Computed values

Crystal & Symmetry & Case & Theory & Result \\
\hline
potassium tetrasilicate & P-1, no. 2 & - & r²SCAN & largest principal value of the r2SCAN BTE lattice thermal conductivity tensor at 300 K 2.14 W m⁻¹ K⁻¹ \\
Na$_{2}$AuSb & Cmcm, no. 63 & - & r²SCAN & modulus of rigidity (G) 15 GPa; Young's modulus 38 GPa \\
MgCd2Se2S & Cmc21 & - & r2SCAN's bands fitted to HSE06's (with spin-orbit coupling) & E$_{g}$ of the adopted band structure in HSE06 with spin-orbit interaction 2.37 eV \\
Y$_{5}$Se$_{7}$ & C2/m, no. 12 & gap: HSE06, wavelength: 193, period: 40, width: 12, height: 150 & r2SCAN+rVV10, with independent particles & n$_{film}$(193 nm) 2.00; imaginary refractive index k of the film at 193 nm 1.91 \\
Mg5TeSe4 & I-4m2 & - & r2SCAN+rVV10 & modulus of rigidity (G) 16 GPa; Young's modulus 43 GPa \\
ZnSbO$_{2}$Cl & P2$_{1}$/m, no. 11 & - & HSE & computed lowest direct bandgap 4.26 eV \\
Ti$_{2}$Si & I4/mcm, no. 140 & (201) slab & r²SCAN & surface formation energy 2.49 J/m^2 \\
TiMoAl6 & P4/mmm & (110) surface & r²SCAN & surface formation energy 1.81 J/m^2 \\
MgBe$_{2}$N$_{2}$ & P-3m1, no. 164 & - & r2SCANh & computed energy band gap 5.51 eV \\
ZrCuSiAs-type LaZnAsO & - & - & G₀W₀@r2SCAN (with r2SCAN's spin-orbit coupling added) & computed spin-orbit-corrected G0W0 minimum direct gap 1.51 eV; computed E$_{g}$,dir − E$_{g}$ (G0W0+SOC) 0.00 eV \\
BaPd$_{5}$ & P6/mmm, no. 191 & - & linear response in r2SCAN & r2SCAN electron-phonon coupling constant λ including any spin-orbit correction 0.38 \\
SrAg$_{4}$Cd & P-6m2, no. 187 & - & r²SCAN & current spin polarisation (positive for majority spin) 0.00 %; smallest principal plasma frequency 4.88 eV; maximum directional plasma frequency ω$_{p}$,max 8.11 eV; resistivity scaling figure of merit ρ$_{0}$ × λ 13.4 10⁻¹⁶ Ω m²; minimum ρλ over the transport axes 7.9 10⁻¹⁶ Ω m²; highest ρλ among the transport axes 20.8 10⁻¹⁶ Ω m² \\